Computed values

| crystal | space group | system | theory | remark | result |
|---|---|---|---|---|---|
| cubic Fe2Zr4N | Fd-3m, #227 | isolated Cu solute atom | r²SCAN | it replaces Fe; with a chemical potential of -0.3 eV for the replaced atom | heat of solution with respect to the pure elemental solute -0.65 eV |
| ThSi | Pnma | (101) surface, ending in Th over Si | r²SCAN | - | workfunction 3.45 eV |